Simulation summary

[LDA+SOC] trigonal Cs2MoI3Br3 (space group P-3m1), -2% biaxial strain in the (0001) plane: electronic density of states near the Fermi level (within about 0.4 eV) = 0.465 states/eV per atom, largest local magnetic moment (spin contribution) = 1.760 Bohr magnetons, largest single-atom μ_orb (magnitude) = 0.154 Bohr magnetons